Calculated properties

Formula; Symmetry; System; Functional; Remark; Result
P42/nmc tetragonal HfO2:(Sc,H), Sc on 3.12% of cation sites, H on 1.56% of anion sites; -; relaxed lattice parameters and positions (zero stress), one Hf31ScO63H SQS, no configurational averaging; DFT-PBEsol; not checked against measurements; "shortest edge of the pseudocubic cell 5.043 Å; middle edge of the pseudocubic cell 5.043 Å; longest edge of the pseudocubic cell 5.160 Å"
Ru; P63/mmc, no. 194; hafnium on the ruthenium site at the prism-plane a-type edge dislocation, b = 1/3⟨11-20⟩, ξ ∥ [0001], gliding on (1-100), periodic images of the defect 8.5 Å apart along the line; DFT-PBEsol; the same calculation in r2SCAN missed its lab check in other metals; binding energy to the dislocation (positive if they attract) 2.21 eV
Cu2O(100) with 5.6 bridging OH per nm² (a model of copper's native oxide); -; "reaction O-[C4H12NSi]* + Hf(NMe2)4 → O-Hf(NMe2)3* + [C4H12NSi]NMe2 (Hf(NMe2)4 = tetrakis(dimethylamido)hafnium) at a full inhibitor layer of bis(dimethylamino)dimethylsilane (bound by SiMe2(NMe2)2 + H* → SiC4H12N* + C2H7N; 1.4 per nm²), 1.43 nm² cell"; HSE06-D3(BJ)//r2SCAN+rVV10; "not checked against measurements; other bonds change too"; "reaction energy (from the separated reactants to the adsorbed products) -0.05 eV; reaction energy (from the separated reactants to the separated products) -0.57 eV"
gas-phase reaction Al(OH)2 → Al(OH) + OH; -; -; a collision-limit estimate on r2SCAN-D4//PBE0-D3(BJ); not checked against measurements; "log10 of an upper bound on the high-pressure rate constant in s⁻¹ (200 °C) -21.6; log10 of an upper bound on the high-pressure rate constant in s⁻¹ (300 °C) -14.9; log10 of an upper bound on the high-pressure rate constant in s⁻¹ (400 °C) -10.2"